DFT results

Task: estimate the DFT-PBEsol result for Sb3TeSe in P2/m, No. 10.
Answer: heat of formation -0.08 eV/atom

Task: estimate the DFT-HSE06 result for AgCuGa4 in P4/mmm, No. 123.
Answer: density of states within about 0.4 eV of the Fermi energy 0.253 states/eV per atom

Task: estimate the DFT-r2SCAN result for niobium incorporated on the hafnium sublattice (NbHf) in Hf2Ge in I4/mcm, No. 140 (1 in 16).
Answer: substitutional energy 0.33 eV

Q: What does DFT-PBEsol give for NbVAu10 in C2/m, No. 12 (remark: not the ground state)?
A: The cell volume per atom is 16.9 Å^3/atom.

Task: estimate the DFT-r2SCAN result for the (001) surface of SrV2O6 in C2/c (5.6 Å film).
Answer: γ_surf 0.40 J/m²

Task: estimate the DFT-r2SCAN result for Nb substituting for W in WMoPd4 in P4/mmm (1 in 9) (remark: doubtful).
Answer: substitutional energy -1.01 eV

Q: What does SevenNet-l3i5 (machine-learned potential) give for gallium incorporated on the mercury sublattice (GaHg) in MgCdHg2Te4 in I-42m, No. 121 (1 in 8)?
A: The substitutional energy is -0.21 eV.

Q: What does rev-vdW-DF2 give for W3Se4STe in Cm, No. 8?
A: The cell volume per atom is 21.1 Å^3/atom.

Task: estimate the DFT-r2SCAN result for Cd4HgSeTe4 in Cm, No. 8.
Answer: cell volume per atom 34.0 Å^3/atom

Task: estimate the DFT-HSE06 result for a MgCu4P2(001) slab in P42/mnm, No. 136 (7.4 Å film) (remark: doubtful: it includes the strain energy of another functional's geometry).
Answer: γ_surf 0.84 J/m²

Task: estimate the DFT-r2SCAN result for a neutral nitrogen vacancy defect (VN) (site 2 of 3) in anti-B-sesquioxide-type magnesium nitride (45-atom cell, Mg-rich).
Answer: E_form 2.24 eV

Task: estimate the r2SCAN+D3(BJ) result for a neutral silicon vacancy defect (VSi) (site 6 of 11) in Ge4Si11C in Pm, No. 6 (32-atom cell, from the pure elements) (remark: doubtful: it includes the strain energy of another functional's geometry).
Answer: E_form 1.67 eV

Task: estimate the DFT-PBEsol result for a neutral strontium vacancy defect (VSr) (site 2 of 2) in SrAs in P-6m2, No. 187 (32-atom cell, As-rich).
Answer: E_form 2.10 eV

Q: What does DFT-r2SCAN give for BaAg2ZnF8 in P-1, No. 2?
A: The density of states within about 0.4 eV of the Fermi energy is 0.404 states/eV per atom.

Q: What does DFT-HSE06 give for a Sc4PdGa3(110) slab in P4/mmm, No. 123 (4.7 Å film) (remark: doubtful: the k-mesh, or the interpolation on it, may be too coarse)?
A: The vacuum work function is 3.86 eV.

Task: estimate the PET-MAD-S 1.6 (machine-learned potential) result for a neutral tungsten vacancy defect (VW) in TiWMo2Si8 in P4/mmm, No. 123 (48-atom cell, from the pure elements).
Answer: E_form 3.80 eV

Task: estimate the DFT-PBEsol result for Pb3TeSeBr2 in P-1 (remark: doubtful).
Answer: hole effective mass m_h* harmonically averaged over directions 0.467 mₑ

Task: estimate the EAM (force field) result for CoPt2Ni in R-3m.
Answer: elastic constant C44 57.26 GPa, Poisson's ratio (Hill) 0.371, polycrystalline longitudinal elastic wave velocity v_l 4.304 km/s, transverse wave speed c_T in a polycrystalline solid 1.948 km/s and Debye temperature from elastic constants 279.7 K

Task: estimate the DFT-PBEsol result for a neutral Bi vacancy (next to 3 Ca and 4 Zn) in Ca2Zn2Bi3 in P-1 (28-atom cell).
Answer: density of states within about 0.4 eV of the Fermi energy 0.300 states/eV per atom

Task: estimate the PET-OMat-S (machine-learned potential) result for vanadium incorporated on the hafnium sublattice in Hf4GeSi in P4/mcc, No. 124 (1 in 16).
Answer: substitutional energy 1.06 eV

Task: estimate the DFT (LDA) result for a SrN6(010) slab in Fddd, No. 70 (14.4 Å film) (remark: doubtful: it includes the strain energy of another functional's geometry).
Answer: γ_surf 0.41 J/m²

Task: estimate the DFT-r2SCAN result for a neutral C vacancy (site 1 of 2) in Hf8C3N3 in P-1 (28-atom cell).
Answer: density of states within about 0.4 eV of the Fermi energy 0.436 states/eV per atom

Task: estimate the OFR2 result for Nb3Rh in Pm-3n.
Answer: density of states within about 0.4 eV of the Fermi energy 0.886 states/eV per atom

Task: estimate the DFT-HSE06 result for barium incorporated on the rubidium sublattice (BaRb) in RbKPb2As2 in P3m1, No. 156 (1 in 4).
Answer: computed largest E_g near the Fermi energy 0.636 eV and computed energy of the lowest unoccupied state relative to the highest occupied state 0.000 eV

Q: What does GW (G0W0@PBEsol) give for selenium incorporated on the germanium sublattice (SeGe) in chalcopyrite-type zinc germanium phosphide (10% Se)?
A: The computed largest E_g near the Fermi energy is 0.810 eV and the computed energy of the lowest unoccupied state relative to the highest occupied state is 0.810 eV.
Experiment gives undoped ZnGeP2 (chalcopyrite, I-42d) a band gap of 2.2 eV (0 K, direct).

Q: What does SevenNet-0 (machine-learned potential) give for NaAlSn2O6 in R3?
A: The heat of formation is -1.99 eV/atom.

Q: What does HSEsol give for a neutral zirconium vacancy defect (VZr) (site 1 of 3) in Zr5Ru in P4/mmm, No. 123 (24-atom cell) (remark: doubtful: the average over energy may be far from the value at the Fermi level itself, and can even change the other way)?
A: The density of states within about 0.4 eV of the Fermi energy is 0.886 states/eV per atom.

Task: estimate the DFT-HSE06 result for CuAl2-type Ta2Ni in I4/mcm, No. 140.
Answer: compression modulus 233 GPa

Q: What does DFT-r2SCAN give for neutral copper on the platinum site (CuPt) (next to 11 Cu and 1 Pt) in Pt3Cu8 in C2/m, No. 12 (33-atom cell)?
A: The avg. 1NN radial relaxation around the defect (+ outward, − inward) is -0.038 Å and the maximum displacement of a host atom from its unrelaxed position is 0.065 Å.

Task: estimate the r2SCAN+rVV10 result for a sheet of Hf2TaS3Se3 in R3 (1 layer).
Answer: density of states within about 0.2 eV of the Fermi energy 0.433 states/eV per atom

Task: estimate the DFT-r2SCAN result for SrEuAu2Zn4Ge2 in Amm2, No. 38.
Answer: density of states within about 0.4 eV of the Fermi energy 0.787 states/eV per atom, spin polarisation near the Fermi level 62.32 %, arithmetic mean of the Voigt and Reuss shear moduli 36.75 GPa, polycrystalline Young's modulus (Hill) 94.96 GPa, frequency of the highest optical mode at Γ in the computed cell 215.4 cm^-1 and maximum spin magnetic moment on a single atom 6.837 μ_B

Task: estimate the PET-OMAD-S (machine-learned potential) result for TaMoN2 in P2, No. 3.
Answer: compression modulus 330 GPa